According to r2SCAN, MnCo5Ga2 intermetallic (#139) has a volume of 11.6 Å³/atom. At the MACE-MPA-0 (machine-learned potential) level, Mn substituting for Ir in NaMgIrH6 (F-43m) (1 in 4) shows a substitution energy of 2.47 eV. According to PBEsol, CNTa2(11-20) surface (#187) (7.4 Å thick) has a surface energy of 3.13 J/m2. According to PBEsol, Y3Bi2S (yttrium bismuth sulfide) (#164) has a density of states within about 0.2 eV of the Fermi level of 0.331 states/eV per atom, a shear modulus (Hill average) of 38.99 GPa, a Young's modulus (Hill average) of 98.54 GPa, an elastic constant C11 of 113.5 GPa, an elastic constant C12 of 36.30 GPa and an elastic constant C13 of 55.29 GPa.